Computed values

compound; symmetry; theory; r2SCAN-calculated ε_inf
InAsSe; Pbam; r2SCAN meta-GGA; 9.17
Hg2AgBS4; Pmn21; r2SCAN meta-GGA; 7.97